[r2SCAN+U] NaCrO(PO4) (No. 15): computed VBM-to-CBM gap of the insulating spin channel = 3.34 eV
[r2SCAN+rVV10] Rb4MgBr6 (R-3c): magnitude of the Br quadrupole coupling constant = 73.8 MHz, highest nuclear quadrupole resonance frequency of bromine = 37.3 MHz